Calculated properties

At the LDA level, a Cu-on-Al substitution in B2 PdAl (Pm-3m) (1 in 16) (remark: doubtful: it includes the strain energy of another functional's geometry) shows a substitution energy of 0.88 eV.
According to PBEsol, an In-on-Si substitution in MgNi2Si2 (I4/mmm) (1 in 10) has a substitution energy of 1.61 eV.
At the r2SCAN+SOC level, a Sr-on-Y substitution (18-fold site) in Y2Pd5Cu5 (Pmmm) (1 in 4) (remark: doubtful: it includes the strain energy of another functional's geometry) shows a substitution energy of 0.91 eV.
At the PBEsol level, a Ca-on-La substitution in Ba3Mg4La (P4/mmm) (1 in 4) shows a substitution energy of 0.01 eV.
At the WC level, Pb substituting for In in Au6In (P4/mmm) (1 in 4) (remark: doubtful: it includes the strain energy of another functional's geometry) shows a substitution energy of 1.30 eV.
At the HSE06 level, a W-on-Ta substitution in K3HfTa2O9 (P-3m1) (1 in 6) shows a substitution energy of 0.07 eV.
At the HSE06 level, Zn substituting for Pd (site 3 of 3) in vysotskite (PdS) (P42/m) (1 in 16) shows a substitution energy of 0.01 eV.
According to OFR2, La substituting for Hf (site 1 of 2) in Hf2ZrTaS8 (P2/m) (1 in 4) (remark: doubtful: it includes the strain energy of another functional's geometry) has a substitution energy of 1.33 eV.
According to PBEsol, Te substituting for Se in BeZn3Se4 (P-43m) (1 in 16) has a substitution energy of 0.78 eV.
At the r2SCAN+rVV10 level, a Hg-on-Ag substitution in LiAgAl2Se4 (I-42m) (1 in 5) (remark: doubtful: a missing or small moment may come from starting with too little spin, or none) shows a substitution energy of 1.48 eV.
At the MACE-MPA-0 (machine-learned potential) level, an Al-on-Ga substitution (site 2 of 3) in Mg2CuGa8 (Cmmm) (1 in 24) (remark: doubtful) shows a substitution energy of 0.11 eV.
According to PET-MAD-S 1.6 (machine-learned potential), a Se-on-S substitution (next to 3 Al and 1 Zn) in ZnAl5S8 (F-43m) (1 in 32) has a substitution energy of 0.63 eV.
According to PET-OMat-S (machine-learned potential), a Zn-on-Ag substitution (site 3 of 4) in Au5Ag4In6 (Cm) (1 in 12) has a substitution energy of -0.44 eV.
At the PBEsol level, a Sn-on-Sb substitution (site 4 of 4) in HgGa4Sb4Se (Cm) (1 in 12) shows a substitution energy of 0.58 eV.
At the HSE06 level, a Nb-on-Mo substitution in γ-sodium molybdate (1 in 4) shows a substitution energy of 1.24 eV.
According to r2SCAN+rVV10, Pt substituting for Ru in Ru2Cl5I (Amm2) (1 in 8) has a substitution energy of 0.79 eV.
According to r²SCAN, V substituting for Ti in LiNbO3-type ZnTiO3 (R3c) (1 in 8) (remark: doubtful: the run may have ended in a false, metastable or unconverged electronic or spin state) has a substitution energy of 2.55 eV.
At the PET-OMat-S (machine-learned potential) level, an In-on-Ag substitution (6-fold site) in YAg5 (F-43m) (1 in 20) shows a substitution energy of -0.29 eV.
According to PET-MAD-S 1.6 (machine-learned potential), a Se-on-S substitution (site 2 of 2) in Y6As2PS3 (P-1) (1 in 9) has a substitution energy of 0.50 eV.
According to PBEsol, a La-on-Ca substitution in Ba3CaPd (R-3m) (1 in 7) has a substitution energy of 1.13 eV.
At the r2SCAN+D3(BJ)-ATM+SOC level, a S-on-Te substitution (site 3 of 4) in BiTe2 (C2/m) (1 in 24) (remark: doubtful: it includes the strain energy of another functional's geometry) shows a substitution energy of -0.11 eV.
At the PBEsol level, a P-on-Se substitution in BaLaCuS2Se (Cmcm) (1 in 6) (remark: doubtful) shows a substitution energy of 1.94 eV.
At the HSE06 level, a Zr-on-Y substitution in YAG (YAG) (Ia-3d) (1 in 12) shows a substitution energy of 2.20 eV.
At the PET-OMAD-S (machine-learned potential) level, a Ba-on-La substitution in LaPd4Al (Cmmm) (1 in 6) shows a substitution energy of 1.04 eV.
At the HSE06 level, a S-on-Cl substitution (site 1 of 2) in Cs4AuHCl2 (P2/m) (1 in 8) shows a substitution energy of 3.22 eV.
According to PET-MAD-S 1.6 (machine-learned potential), an Y-on-Zr substitution in Th3P4-type zirconium(IV) nitride (1 in 12) has a substitution energy of 0.94 eV.
According to r²SCAN, Ag substituting for Mg in CaMgScIn (F-43m) (1 in 8) has a substitution energy of -0.53 eV.
According to r²SCAN, a Cu-on-Pd substitution (site 2 of 3) in La2Pd4AuSb3 (C222) (1 in 12) (remark: doubtful: it includes the strain energy of another functional's geometry) has a substitution energy of 0.81 eV.
According to PBEsol, a Zr-on-In substitution in rock-salt indium phosphide (1 in 16) has a substitution energy of -2.10 eV.
At the r2SCAN+rVV10 level, an In-on-Sn substitution in Sr4SnO6 (R-3c) (1 in 4) (remark: doubtful: it includes the strain energy of another functional's geometry) shows a substitution energy of 2.50 eV.
According to r²SCAN, a Ni-on-Pt substitution (next to 5 Al and 7 Pt) in Pt5Al3 (Pbam) (1 in 20) has a substitution energy of 0.49 eV.
At the PBEsol level, a Mn-on-Fe substitution (site 2 of 2) in Fe2TlSnO6 (R3) (1 in 8) (remark: doubtful) shows a substitution energy of -0.81 eV.